Calculated properties

formula  space group  case  functional  remark  result
Ba6Ni5O15  R32, no. 155  neutral barium vacancy (8-fold site), 26-atom host supercell  r2SCAN meta-GGA  -  net magnetic moment of the simulation cell (spin only) 2 μ_B; highest spin magnetic moment among all atomic sites 1.132 μ_B
Rb2GeCl4Br2  I4/mmm, no. 139  neutral chlorine vacancy, 36-atom host supercell  BLYP+D3  doubtful: the moment doesn't fit the electron count, so bands are partly filled on this k-mesh  net magnetic moment of the simulation cell (spin only) 0.750 μ_B; highest spin magnetic moment among all atomic sites 0.193 μ_B
Cu2FeSiSe4  Fmm2, no. 42  neutral selenium vacancy (site 1 of 2), 32-atom host supercell  r2SCAN meta-GGA  -  net magnetic moment of the simulation cell (spin only) 0.000 μ_B; highest spin magnetic moment among all atomic sites 3.403 μ_B
ordered Ga0.25Al0.75P  Amm2, no. 38  neutral phosphorus vacancy (next to 4 Al), 32-atom host supercell  DFT (PBEsol)  doubtful: the moment doesn't fit the electron count, so bands are partly filled on this k-mesh  net magnetic moment of the simulation cell (spin only) 0.865 μ_B; highest spin magnetic moment among all atomic sites 0.056 μ_B
Ba2ScAsO6  Fm-3m, no. 225  germanium incorporated on the arsenic sublattice, 1-in-4 replacement  r2SCAN meta-GGA  doubtful  net magnetic moment of the simulation cell (spin only) 0.330 μ_B; highest spin magnetic moment among all atomic sites 0.030 μ_B
Cd3ZnSn2O8  Pm  neutral Sn vacancy (site 2 of 2), 28-atom cell  r2SCAN meta-GGA  -  net magnetic moment of the simulation cell (spin only) 4 μ_B; highest spin magnetic moment among all atomic sites 0.834 μ_B
CaTl2Br4  P-1, no. 2  neutral bromine vacancy (2-fold site), 35-atom host supercell  DFT-LDA  doubtful: a missing or small moment may come from starting with too little spin, or none  net magnetic moment of the simulation cell (spin only) 0.000 μ_B; highest spin magnetic moment among all atomic sites 0.000 μ_B
Ba4AsSe2Cl  P2/m, no. 10  silicon incorporated on the arsenic sublattice, 1-in-4 replacement  DFT (PBEsol)  doubtful: the moment doesn't fit the electron count, so bands are partly filled on this k-mesh  net magnetic moment of the simulation cell (spin only) 0.778 μ_B; highest spin magnetic moment among all atomic sites 0.415 μ_B
Sr2TlSbO6  R-3, no. 148  neutral strontium vacancy, 30-atom host supercell  DFT-LDA  doubtful: the moment doesn't fit the electron count, so bands are partly filled on this k-mesh  net magnetic moment of the simulation cell (spin only) 1.829 μ_B; highest spin magnetic moment among all atomic sites 0.256 μ_B
MoZnInF6  P312, no. 149  neutral indium interstitial, 27-atom host supercell  DFT (PBEsol)  doubtful  net magnetic moment of the simulation cell (spin only) 10 μ_B
chalcopyrite CuBSe2  I-42d, no. 122  gallium incorporated on the copper sublattice, 1-in-8 replacement  r²SCANh  doubtful  net magnetic moment of the simulation cell (spin only) 0.250 μ_B; highest spin magnetic moment among all atomic sites 0.056 μ_B
Ni2SiO4 (dinickel orthosilicate)  Fd-3m, no. 227  rhodium incorporated on the nickel sublattice, 1-in-16 replacement  vdW-DF-C09  -  net magnetic moment of the simulation cell (spin only) 29 μ_B; highest spin magnetic moment among all atomic sites 1.538 μ_B